Calculated properties

formula  space group  system  functional  result
MgCd₂Zn₂O₅  R3m  +2% biaxial strain parallel to (10-10), zero out-of-plane strain  SevenNet-0+D3(BJ) (machine-learned potential)  E_strain 8.726 meV per atom; ⟨σ_∥⟩ (tension positive) 4.859 GPa
In₂AlGaTe₄  P1  -  BEEF-vdW  mean atomic volume 34.7 Å^3/atom